The Ga primary knock-on atom (PKA) in gallium nitride (GaN) (P63mc, hexagonal) (B4 (wurtzite) structure, knock-on atom with 4 bonds to N, 192-atom box at 0 K, impulse tilted about 3° from one bond and directed towards its other end, 3° from aiming at a first neighbour, at 108° to the c axis, N atom at forward distance 1.9 Å and lateral offset 0.1 Å, one simulation with 27.1 eV initial kinetic energy) was studied in HSE06 on r2SCAN geometries (remark: not checked against measurements), where its trajectory maximum of E_pot − E_pot(perfect crystal) equals 23.20 eV.
Within PBEsol on r2SCAN geometries, the B primary knock-on atom (PKA) in BN (F-43m, cubic) (E_PKA = 61.6 eV, single run, coordination 4 N, 184-atom box, 0 K, recoil angle ≈3° to [-1-1-1] and 68° to a PKA-to-neighbor bond vector, impact parameter b = 0.2 Å for N 4.7 Å ahead) (remark: not checked against measurements) is found to have a trajectory maximum of E_pot − E_pot(perfect crystal) of 43.54 eV.
Within r2SCAN molecular dynamics, a recoiling Te atom in Sb2Te3 (tetradymite structure, bonded to 6 Sb, 140-atom cell at 0 K, at r2SCAN+rVV10's lattice, kicked about 3° off the line of one of its bonds, towards that neighbour, 3° from pointing at a bonded neighbour, 132° from the c axis, on a line that passes 0.2 Å from the Sb atom 3.2 Å ahead, one trajectory after a recoil of 9.09 eV) is found to have a potential energy relative to the perfect crystal at 881.56 fs of 3.10 eV.
Within r2SCAN molecular dynamics, the S primary knock-on atom (PKA) in molybdenum sulfide (MoS2) (2H, 3-fold Mo-coordinated PKA, 150 atoms, T = 0 K, r2SCAN+rVV10 lattice constants, PKA direction [-1 0.24 0.76 0.03] at 38° to a bond, impact parameter 0.9 Å on the S atom 3.0 Å ahead, one run, E_PKA = 18.8 eV) is found to have a potential energy relative to the perfect crystal at 39.61 fs of 9.38 eV, a potential energy relative to the perfect crystal at 58.82 fs of 14.12 eV, a potential energy relative to the perfect crystal at 91.04 fs of 13.64 eV, a potential energy relative to the perfect crystal at 134.41 fs of 11.19 eV, a potential energy relative to the perfect crystal at 200.41 fs of 13.41 eV and a potential energy relative to the perfect crystal at 295.38 fs of 11.56 eV.
Within r2SCAN molecular dynamics, the W primary knock-on atom (PKA) in tungsten sulfide (WS2) (2H stacking, CN = 6 (S), 150-atom cell, 0 K, cell parameters from r2SCAN+rVV10, launched in the [0.69 0.31 -1 -0.51] direction, 31° off the nearest bond, miss distance 1.2 Å from the S atom 2.1 Å in front, one MD trajectory, 17.2 eV PKA) is found to have a potential energy relative to the perfect crystal at 10.66 fs of 2.56 eV, a potential energy relative to the perfect crystal at 13.55 fs of 3.67 eV, a potential energy relative to the perfect crystal at 19.87 fs of 5.21 eV, a potential energy relative to the perfect crystal at 28.96 fs of 6.07 eV, a potential energy relative to the perfect crystal at 43.37 fs of 9.17 eV and a potential energy relative to the perfect crystal at 62.43 fs of 10.61 eV.
Within r2SCAN molecular dynamics, the N primary knock-on atom (PKA) in Si2N2O (sinoite (c < b < a), bonded to 3 Si, 200-atom model, 0 K, kick ~3° from a bond line, into that neighbour, 3° from aiming at a bonded neighbour, 167° off c, trajectory line 0.1 Å from the Si atom 1.7 Å ahead, 74 eV knock-on, one trajectory) is found to have a potential energy relative to the perfect crystal at 291.66 fs of 30.16 eV and a potential energy relative to the perfect crystal at 437.78 fs of 23.05 eV.
Within r2SCAN molecular dynamics, the Si primary knock-on atom (PKA) in SiO2 (α-quartz type, PKA coordinated by 4 O, 180-atom supercell, 0 K, recoil direction [-0.41 0.18 0.24 -1], 51° from the direction to a bonded neighbor, impact parameter 1.2 Å with the O atom 1.1 Å ahead, PKA energy 32.6 eV, single trajectory) is found to have a potential energy relative to the perfect crystal at 37.91 fs of 23.02 eV, a potential energy relative to the perfect crystal at 56.02 fs of 24.08 eV, a potential energy relative to the perfect crystal at 84.11 fs of 22.88 eV, a potential energy relative to the perfect crystal at 124.62 fs of 21.04 eV, a potential energy relative to the perfect crystal at 184.76 fs of 17.97 eV and a potential energy relative to the perfect crystal at 275.79 fs of 16.41 eV.
Within r2SCAN molecular dynamics, the Si primary knock-on atom (PKA) in SiC (P63mc, hexagonal) (4H structure, 0 K, supercell of 192 atoms, struck atom 4-fold coordinated by C on one of the symmetry-distinct sites, initial kinetic energy 42.8 eV, directed ≈3° from [000-1] and 68° from the line to a bonded atom, aimed 0.2 Å wide of the C atom 3.1 Å down the path, one simulation) is found to have a potential energy relative to the perfect crystal at 3.28 fs of 2.39 eV, a potential energy relative to the perfect crystal at 5.27 fs of 4.51 eV, a potential energy relative to the perfect crystal at 7.32 fs of 7.05 eV, a potential energy relative to the perfect crystal at 10.88 fs of 16.52 eV, a potential energy relative to the perfect crystal at 16.62 fs of 21.07 eV and a potential energy relative to the perfect crystal at 24.49 fs of 18.51 eV.
The As primary knock-on atom (PKA) in indium gallium arsenide (InGaAs2) (CuAu-ordered zinc blende, PKA bonded to 2 Ga and 2 In, 144-atom supercell, 0 K, recoil along [0.53 -1 -0.79], 57° from the nearest bond direction, impact parameter 1.5 Å to the In atom 4.7 Å ahead, single trajectory at E_PKA = 11.9 eV) was studied in HSE06 on r2SCAN geometries (remark: not checked against measurements), where its trajectory maximum of E_pot − E_pot(perfect crystal) equals 9.97 eV.
Within r²SCAN, the O primary knock-on atom (PKA) in hafnium oxide (HfO2) (P2₁/c baddeleyite, a < b < c, β = 99°, CN = 3 (Hf), 192-atom box at 0 K, primary knock-on aimed ~3° off [-100], 59° from any bond direction, straight-line track 1.0 Å from the Hf atom lying 3.4 Å ahead, E_PKA = 42.8 eV, single trajectory) (remark: not checked against measurements; the pseudopotentials are a few % off in the closest collision) is found to have a trajectory maximum of E_pot − E_pot(perfect crystal) of 33.94 eV.
Within PBEsol on r2SCAN geometries, a recoiling F atom in AlF3 (α-AlF3 structure, bonded to 2 Al, 176-atom cell at 0 K, kicked about 3° off the line of one of its bonds, away from that neighbour, 29° from pointing at a bonded neighbour, 57° from the c axis, on a line that passes 0.8 Å from the F atom 5.0 Å ahead, one trajectory after a recoil of 39.1 eV) (remark: not checked against measurements) is found to have a trajectory maximum of E_pot − E_pot(perfect crystal) of 26.80 eV.